DFT results

* lithium niobite [P63/mmc, no. 194], substitutional Na impurity at the Li site, 1 in 8: r2SCAN energy of substitution 0.89 eV
* Ga3InSSe3, nanosheet: r2SCAN+rVV10 electron affinity (EA) 3.93 eV
* AuCa2Sr2 [C2/m, no. 12]: r2SCAN (remark: doubtful: the cell's symmetry or starting geometry may have kept it from a lower structure) a-axis length 8.373 Å, b lattice parameter 13.70 Å, cell length c 8.128 Å
* NaAlSi [P4/nmm]: SCAN density of electronic states g(E) within roughly 0.4 eV on either side of the Fermi level 0.115 states/eV per atom